Simulation summary

Task: estimate the B2GP-PLYP-D3(BJ)//ωB97X-D3(BJ) result for the gas-phase dissociative electron attachment e⁻ + TeCl(NMe2) → TeCl + NMe2⁻ (remark: not checked against measurements).
Answer: minimum energy thermochemically required for the reaction at 0 K 1.55 eV

Task: estimate the PBEsol on rescaled r2SCAN geometries result for H trapped at a vacancy of Ta in tantalum aluminum carbide (Ta₂AlC) (No. 194) (remark: not checked against measurements).
Answer: base-10 logarithm of the number of vacancies per host atom needed to bind half of the hydrogen atoms at 100 °C -4.4, base-10 logarithm of the number of vacancies per host atom needed to bind half of the hydrogen atoms at 400 °C -2.6 and base-10 logarithm of the number of vacancies per host atom needed to bind half of the hydrogen atoms at 800 °C -1.8

Q: What does rev-vdW-DF2 give for Co at the Ru(0001)/bilayer graphene coincidence interface (one solute atom per 0.82 nm², matched at 13:16 surface cells, rotated by 13.9°, graphene strained by -1% and -1%) (remark: not checked against measurements; an idealized interface, with no sites tried inside the graphene)?
A: The segregation energy at the most stable site, relative to a substitutional site in bulk Ru (negative = favorable segregation) is -0.36 eV.

Q: What does r2SCAN+rVV10 give for the band of the antisymmetric Hf-Cl stretch of Cl bonded to Hf (mixed with the torsion of OH bonded to Si; one mode per cell) at the reacting site before the step O-HfCl3* + N2H4 → O-HfCl2(NHNH2)* + HCl (earlier: HfCl4 binds at O-H and loses Cl as HCl) on hydroxylated α-cristobalite SiO₂(101) (single silanols, 4.9 OH/nm²) (1.6 nm² cell)?
A: The average length of the bonds undergoing the stretching vibration is 2.369 angstrom and the Cartesian IFC between the bonded atoms in the bond direction is 11.9 eV/Å².